{"compound": "pristine W(110)", "system": "surface W atom (bonded to H and 10 W, and to C and Hf of the adsorbate; 0.1 Å above the adsorbate-free surface's top heavy atom; one of 3 alike) beside reacted HfCp2Me2 (split into C10H10Hf (on W) and 2 × CH3 (on W)), coverage 0.88 × 10¹⁴ cm⁻²", "method": "PBEsol ΔSCF on r²SCAN+rVV10 geometries", "remark": "its lab check passed, but had no case like this; other products may be lower", "core-level W 4f7/2 binding energy (from the Fermi level, calibrated to one measured line) [eV]": 31.20, "core-level W 4f7/2 binding-energy shift (relative to the substrate's own line) [eV]": -0.19}